Computed values

CrSCl (I41/a) | DFT-HSE06 | computed direct band gap: 1.86 eV